Task: estimate the r2SCAN result for cubic NbHf3Se8 in Pm-3m, no. 221 (at 4.5 GPa) (remark: doubtful: the average over energy may be far from the value at the Fermi level itself, and can even change the other way).
Answer: electronic density of states near the Fermi level (within about 0.4 eV) 0.526 states/eV per atom

Task: estimate the PBE result for hexagonal Sn2Al2Ni7 in P-6m2, no. 187.
Answer: electronic density of states near the Fermi level (within about 0.4 eV) 0.597 states/eV per atom

Task: estimate the PBE result for Cd3SnTe4 in I4/mmm.
Answer: electronic density of states near the Fermi level (within about 0.4 eV) 0.253 states/eV per atom

Task: estimate the PBE result for monoclinic SnGe10Si in Pm, no. 6 (+1.5% shear strain between [001] and [010]).
Answer: electronic density of states near the Fermi level (within about 0.4 eV) 0.052 states/eV per atom

Q: What does r2SCAN give for rhombohedral ZrHfAl4C5 in R3m, no. 160 (-2% biaxial strain in the (0001) plane)?
A: The electronic density of states near the Fermi level (within about 0.4 eV) is 0.148 states/eV per atom, the E(ε) − E(0) is 15.61 meV atom⁻¹ and the ⟨σ_∥⟩ (tension positive) is -10.80 GPa.

Q: What does LDA give for trigonal NbSi3C4 in P3m1, no. 156 (remark: doubtful: the average over energy may be far from the value at the Fermi level itself, and can even change the other way)?
A: The electronic density of states near the Fermi level (within about 0.4 eV) is 0.197 states/eV per atom.

Q: What does PBEsol give for hexagonal Mo3NbN4 in P-6m2, no. 187 (P-6m2 order with 6% unlike pairs)?
A: The electronic density of states near the Fermi level (within about 0.4 eV) is 0.439 states/eV per atom.

Task: estimate the revPBE result for trigonal B4Al2N5P in P3m1, no. 156 (remark: doubtful).
Answer: electronic density of states near the Fermi level (within about 0.4 eV) 0.067 states/eV per atom